Calculated properties

| formula | space group | case | functional | remark | result |
|---|---|---|---|---|---|
| beta-gallium(III) oxide | C2/m | O vacancy, O sublattice position coordinated by 4 Ga atoms, mean separation 2.01 Å, total spin magnetization 0 μB (charge state +2), 1 μB (charge state +1), metastable state of the +1 defect | r2SCAN + one-dimensional multiphonon theory with HSE06 coupling | one charge is never the lowest (negative U); from an extrapolated curve; near or past the s-wave limit, so it only shows fast capture; such values missed their lab check badly, and real capture can be far faster | direct multiphonon capture cross-section at 300 K (electron capture at charge +2) 9.3e-14 cm² |
| ZB indium phosphide | - | In vacancy, net spin moment: 2 μB for charge -1, 1 μB for charge -2 | r2SCAN + one-dimensional multiphonon theory with HSE06 coupling | the same atoms are lower as another defect; the spin is unsure; the carrier changes its orbital on the way; from an extrapolated curve; other routes probably dominate; such values missed their lab check badly, and real capture can be far faster | direct multiphonon capture cross-section at 300 K (hole capture at charge -2) 3.2e-16 cm² |